When Cu(CH3CH(CH2)NC(CH3)NCH(CH3)CH3)* → Cu* + CH3CH(CH2)NC(CH3)NCH(CH3)CH3* over the Al-terminated θ-CuAl2 (001) surface is calculated with rev-vdW-DF2 (remark: the saddle has no imaginary mode on a rigid slab; the surface itself rearranges), the length of the breaking Cu-N bond in the transition state is 2.86 angstrom, the net QTAIM charge on the adsorbate in the transition state is -2.32 e and the ΔE_ZPE‡ for the forward reaction is -0.01 eV.
We ran rev-vdW-DF2 on the reaction CuO(dmap)* → CuO* + dmap* on Cu(111) (dmap: 1-dimethylamino-2-propoxide) and found that its length of the breaking Cu-N bond in the transition state is 2.98 angstrom, its modulus of the imaginary harmonic frequency of the transition structure on a rigid slab is 45 cm⁻¹, its net QTAIM charge on the adsorbate in the transition state is -1.23 e and its ΔE_ZPE‡ for the forward reaction is -0.06 eV.